Task: estimate the r2SCAN+rVV10 result for 3.12 cat.% Si-doped tetragonal ZrO2 (P42/nmc) with 3.12% uncompensated O vacancies per O site (stress-free, one quasi-random Zr31SiO62 cell) (remark: not checked against measurements).
Answer: B_VRH 195 GPa and isotropic aggregate shear modulus, (GV + GR)/2 71 GPa

Q: What does DFT (r2SCAN) give for polar orthorhombic (Pca21) Hf0.5Zr0.5O2 with Co on 3.12% of the cation sites and compensating vacancies on 1.56% of the O sites (stress-free, one quasi-random Zr16Hf15CoO63 cell) (remark: not checked against measurements)?
A: The B_VRH is 205 GPa and the isotropic aggregate shear modulus, (GV + GR)/2 is 104 GPa.

Q: What does DFT (LDA) give for Pca21-phase Hf0.5Zr0.5O2 doped with 12.5% Y and 6.25% Ti (cation-site basis) and containing 3.12% compensating O vacancies (O-site basis) (stress-free, one quasi-random Hf13Zr13Y4Ti2O62 cell) (remark: not checked against measurements; the polar phase is strongly distorted)?
A: The B_VRH is 218 GPa and the isotropic aggregate shear modulus, (GV + GR)/2 is 89 GPa.

Task: estimate the hybrid DFT (HSE06) result for Pca2₁ Hf0.5Zr0.5O2 with 6.25% Cd on cation sites, compensated by vacancies on 3.12% of O sites (stress-free, one quasi-random Hf15Zr15Cd2O62 cell) (remark: not checked against measurements).
Answer: B_VRH 204 GPa and isotropic aggregate shear modulus, (GV + GR)/2 99 GPa

Task: estimate the r2SCAN+rVV10 result for polar orthorhombic (Pca21) ZrO2 with Al on 6.25% of the cation sites, Ce on 3.12% of the cation sites and compensating vacancies on 1.56% of the O sites (stress-free, one quasi-random Zr29Al2CeO63 cell) (remark: not checked against measurements).
Answer: B_VRH 200 GPa and isotropic aggregate shear modulus, (GV + GR)/2 93 GPa

Q: What does DFT (r2SCAN) give for Pca2₁ Hf0.5Zr0.5O2 with 6.25% Fe on cation sites, compensated by vacancies on 1.56% of O sites (stress-free, one quasi-random Hf15Zr15Fe2O63 cell) (remark: not checked against measurements)?
A: The B_VRH is 187 GPa and the isotropic aggregate shear modulus, (GV + GR)/2 is 99 GPa.

Q: What does hybrid DFT (HSE06) give for Pca21-phase Hf0.5Zr0.5O2 doped with 3.12% Y and 3.12% Ga (cation-site basis) and containing 1.56% compensating O vacancies (O-site basis) (stress-free, one quasi-random Hf15Zr15YGaO63 cell) (remark: not checked against measurements)?
A: The B_VRH is 206 GPa and the isotropic aggregate shear modulus, (GV + GR)/2 is 101 GPa.

Task: estimate the DFT (LDA) result for polar orthorhombic (Pca21) Hf0.5Zr0.5O2 with Ce on 6.25% of the cation sites (stress-free, one quasi-random Hf15Zr15Ce2O64 cell) (remark: not checked against measurements).
Answer: B_VRH 229 GPa and isotropic aggregate shear modulus, (GV + GR)/2 110 GPa

Task: estimate the hybrid DFT (HSE06) result for Pca21-phase Hf0.5Zr0.5O2 doped with 3.12% Gd and 3.12% Ga (cation-site basis) and containing 1.56% compensating O vacancies (O-site basis) (stress-free, one quasi-random Hf15Zr15GdGaO63 cell) (remark: not checked against measurements).
Answer: B_VRH 205 GPa and isotropic aggregate shear modulus, (GV + GR)/2 100 GPa

Task: estimate the DFT (LDA) result for Pca21-phase HfO2 doped with 12.5% Gd and 6.25% Ge (cation-site basis) and containing 3.12% compensating O vacancies (O-site basis) (stress-free, one quasi-random Hf26Gd4Ge2O62 cell) (remark: not checked against measurements).
Answer: B_VRH 191 GPa and isotropic aggregate shear modulus, (GV + GR)/2 80 GPa

Task: estimate the DFT (LDA) result for HfO2 (polar orthorhombic, No. 29) doped with Sc and Ta on 6.25% and 6.25% of the cation sites respectively (stress-free, one quasi-random Hf28Sc2Ta2O64 cell) (remark: not checked against measurements).
Answer: B_VRH 235 GPa and isotropic aggregate shear modulus, (GV + GR)/2 119 GPa

Task: estimate the DFT (r2SCAN) result for Pca2₁ Hf0.25Zr0.75O2 with 12.5% Gd on cation sites, compensated by vacancies on 3.12% of O sites (stress-free, one quasi-random Zr21Hf7Gd4O62 cell) (remark: not checked against measurements; the polar phase is strongly distorted; a more distorted form of the stress-free polar phase is lower; uncertain, as one strain is very soft).
Answer: B_VRH 181 GPa and isotropic aggregate shear modulus, (GV + GR)/2 69 GPa

Q: What does r2SCAN+rVV10 give for (Al, Ta)-codoped t-Hf0.5Zr0.5O2 (P42/nmc) with dopants on 12.5% and 12.5% of cation sites, respectively (stress-free, one quasi-random Hf12Zr12Al4Ta4O64 cell) (remark: not checked against measurements; the tetragonal cell is distorted, and is tetragonal only on average)?
A: The B_VRH is 166 GPa and the isotropic aggregate shear modulus, (GV + GR)/2 is 59 GPa.

Q: What does DFT-PBEsol give for Pca21-phase Hf0.5Zr0.5O2 doped with 6.25% La and 3.12% Ge (cation-site basis) and containing 1.56% compensating O vacancies (O-site basis) (stress-free, one quasi-random Zr15Hf14La2GeO63 cell) (remark: not checked against measurements)?
A: The B_VRH is 196 GPa and the isotropic aggregate shear modulus, (GV + GR)/2 is 90 GPa.

Q: What does DFT-PBEsol give for Pca21-phase Hf0.5Zr0.5O2 doped with 12.5% Al and 6.25% Ce (cation-site basis) and containing 3.12% compensating O vacancies (O-site basis) (stress-free, one quasi-random Hf13Zr13Al4Ce2O62 cell) (remark: not checked against measurements; uncertain, as one strain is very soft)?
A: The B_VRH is 179 GPa and the isotropic aggregate shear modulus, (GV + GR)/2 is 77 GPa.

Q: What does r2SCAN+rVV10 give for Pca2₁ ZrO2 with 6.25% Ge on the cation sites (stress-free, one quasi-random Zr30Ge2O64 cell) (remark: not checked against measurements)?
A: The B_VRH is 193 GPa and the isotropic aggregate shear modulus, (GV + GR)/2 is 93 GPa.

Task: estimate the DFT (LDA) result for polar orthorhombic (Pca21) Hf0.5Zr0.5O2 with La on 12.5% of the cation sites, Ce on 6.25% of the cation sites and compensating vacancies on 3.12% of the O sites (stress-free, one quasi-random Hf13Zr13La4Ce2O62 cell) (remark: not checked against measurements; the polar phase is strongly distorted).
Answer: B_VRH 217 GPa and isotropic aggregate shear modulus, (GV + GR)/2 91 GPa

Task: estimate the DFT (LDA) result for polar orthorhombic (Pca21) Hf0.5Zr0.5O2 with Y on 3.12% of the cation sites, Sc on 3.12% of the cation sites and compensating vacancies on 1.56% of the O sites (stress-free, one quasi-random Hf15Zr15YScO63 cell) (remark: not checked against measurements).
Answer: B_VRH 227 GPa and isotropic aggregate shear modulus, (GV + GR)/2 107 GPa

Task: estimate the r2SCAN+rVV10 result for Pca2₁ ZrO2 with 18.8% Sm on cation sites, compensated by vacancies on 4.69% of O sites (stress-free, one quasi-random Zr26Sm6O61 cell) (remark: not checked against measurements; the polar phase is strongly distorted).
Answer: B_VRH 190 GPa and isotropic aggregate shear modulus, (GV + GR)/2 81 GPa

Q: What does DFT (r2SCAN) give for Pca21-phase HfO2 doped with 6.25% Gd and 6.25% Sc (cation-site basis) and containing 3.12% compensating O vacancies (O-site basis) (stress-free, one quasi-random Hf28Gd2Sc2O62 cell) (remark: not checked against measurements)?
A: The B_VRH is 210 GPa and the isotropic aggregate shear modulus, (GV + GR)/2 is 100 GPa.

Q: What does r2SCAN+rVV10 give for Pca21-phase Hf0.5Zr0.5O2 doped with 6.25% Al and 6.25% Ga (cation-site basis) and containing 3.12% compensating O vacancies (O-site basis) (stress-free, one quasi-random Hf14Zr14Al2Ga2O62 cell) (remark: not checked against measurements; the polar phase is strongly distorted)?
A: The B_VRH is 190 GPa and the isotropic aggregate shear modulus, (GV + GR)/2 is 82 GPa.

Task: estimate the DFT (LDA) result for ZrO2 (polar orthorhombic, No. 29) doped with Lu and Ta on 6.25% and 6.25% of the cation sites respectively (stress-free, one quasi-random Zr28Lu2Ta2O64 cell) (remark: not checked against measurements).
Answer: B_VRH 223 GPa and isotropic aggregate shear modulus, (GV + GR)/2 109 GPa

Task: estimate the DFT (LDA) result for polar orthorhombic (Pca21) HfO2 with Gd on 6.25% of the cation sites, Ce on 3.12% of the cation sites and compensating vacancies on 1.56% of the O sites (stress-free, one quasi-random Hf29Gd2CeO63 cell) (remark: not checked against measurements).
Answer: B_VRH 228 GPa and isotropic aggregate shear modulus, (GV + GR)/2 106 GPa

Q: What does DFT-PBEsol give for Pca2₁ ZrO2 with 3.12% Cd on cation sites, compensated by vacancies on 1.56% of O sites (stress-free, one quasi-random Zr31CdO63 cell) (remark: not checked against measurements)?
A: The B_VRH is 203 GPa and the isotropic aggregate shear modulus, (GV + GR)/2 is 96 GPa.